formula; space group; system; method; remark; result; observed
AlNiFeTi; No. 216; V_Ni^{0}, simulation box of 32 atoms; MS-PBEl; doubtful: the cell, or its vacuum, may be too small for this result; max. atomic spin moment m_s 1.156 μ_B; -
ordered Mg0.5Cd0.5S0.5Se0.5; No. 31; -; SevenNet-l3i5 (machine-learned potential); -; cell volume per atom 26.4 Å³ per atom; -
pyrite-type SnN2(001) surface; -; 7.6 Å thick film; GGA-PBEsol; -; valence band maximum below the vacuum level 4.16 eV; -
CoFe2Mn2(010) surface; No. 69; 7.9 Å thick film; SOGGA; -; "DOS within ~0.2 eV of E_F 1.586 states/eV per atom; spin polarization near E_F 14.78 %; max. atomic spin moment m_s 2.779 μ_B"; -
hexagonal perovskite NiBaO3; -; Mg_Ni, 1 in every 6 substituted; r²SCAN; -; "lattice parameter along the a axis 5.647 Å; c 4.847 Å; doped-site bond distance d_avg, averaged over the 6 nearest neighbours 2.047 Å; per-atom volume change ΔV/V_0 1.321 %"; -
PtSSe; No. 164; 2D form, 4-layer; r2SCAN+D3(BJ); -; "mean nearest-neighbour distance 2.439 Å; vertical height h between the lowest and highest atoms 18.60 Å; mean layer spacing 5.363 Å"; -
Ti2IrRhCo2Al2; P-4m2; Fe substituting for Co (site 1 of 2), 1 in 8; GGA-PBEsol; -; "lattice parameter along the a axis 4.199 Å; c 5.928 Å; doped-site bond distance d_avg, averaged over the 8 nearest neighbours 2.558 Å; per-atom volume change ΔV/V_0 -0.169 %"; -
AgPt12Mg3; No. 123; N_i^{0}, simulation box of 32 atoms; r²SCAN; -; maximum host-atom displacement Δr_max 0.378 Å; -
CoZn3Te4O12; No. 2; -; N12; -; ΔE_f -1.11 eV/atom; -
Ba4PI5(010) surface; No. 12; 9.7 Å thick film; optB88-vdW; -; conduction band minimum below the vacuum level 2.23 eV; -
InP(001) surface; No. 136; 18.7 Å thick film; Vashishta (force field); -; surface energy 0.54 J/m²; InP (F-43m): surface energy 0.86 J/m² ((110) face, fracture surface energy)
CoO8Cl2; No. 148; 2D form, 2-layer; r2SCAN+rVV10; -; "hole effective mass m_h* harmonically averaged over directions 4.896 m0; max. atomic spin moment m_s 2.660 μ_B"; -
GaPtGe(110) surface; No. 216; 6.3 Å thick film; r2SCAN+SOC; -; vacuum work function 4.74 eV; -
ScVFe4; F-43m; neutral Fe vacancy, 24-atom cell; r²SCAN; doubtful; "average outward relaxation of the first-neighbor shell around the defect -0.042 Å; maximum host-atom displacement Δr_max 0.046 Å"; -
SrInN; P4/nmm; (100) surface, 3.8 Å film; r²SCAN; -; conduction band minimum below the vacuum level 1.91 eV; -
ordered CuGa0.5Al0.5Se2; No. 121; -; HSE; -; "computed largest E_g near the Fermi energy 1.369 eV; computed E_gap (HOMO-LUMO) 1.369 eV"; CuGa0.5Al0.5Se2 (alloy): band gap 2.21 eV (single crystal, 10 K, from A exciton series, wavelength-modulated reflectivity)
ZrAg3NaSeS3; No. 160; -; r²SCAN; -; cell volume per atom 25.9 Å³ per atom; -
Ni2AuSn4; R-3m; (11-20) surface, 4.2 Å film; GGA-PBEsol; doubtful; DOS within ~0.2 eV of E_F 0.548 states/eV per atom; -
Ge3N4; No. 141; -; PBEsol+U; -; "computed largest E_g near the Fermi energy 2.147 eV; computed E_gap (HOMO-LUMO) 2.147 eV"; -
CdZn7S6Se2; P3m1; neutral Zn-on-S antisite (site 1 of 6), 48-atom cell; optPBE-vdW; -; "computed largest E_g near the Fermi energy 1.079 eV; computed E_gap (HOMO-LUMO) 0.000 eV"; -
Pt2Si3; P63/mmc; Ni substituting for Pt, 1 in 16; HSE; doubtful: it includes the strain energy of another functional's geometry; substitution energy E_sub 0.61 eV; -
Ni6MgGe6(10-11) surface; No. 191; 11.4 Å thick film; GGA-PBEsol; -; vacuum work function 3.92 eV; -
BeP2; P21/c; (001) surface, 6.9 Å film; GGA-PBEsol; -; surface energy 1.13 J/m²; -
Hf2ZrS4Se2; P1; Sc substituting for Zr, 1 in 4; LDA; -; "computed largest E_g near the Fermi energy 0.691 eV; computed E_gap (HOMO-LUMO) 0.000 eV"; -